Task: estimate the r2SCAN meta-GGA result for trigonal PbPdUO6 (space group No. 163).
Answer: electron density of states mass 5.1 m_e, effective density of conduction states at 300 K 2.9e+20 per cm³, distance to the next conduction band 0.00 eV, hole mass 1.3 m_e, hole density of states mass 2.1 m_e and effective density of valence states at 300 K 7.7e+19 per cm³

Q: What does r2SCAN meta-GGA give for Ca2IrZn3 (space group R-3m)?
A: The nearest neighbours (Ir–Zn) is 2.68 Å and the nearest neighbours (Ca–Zn) is 3.10 Å.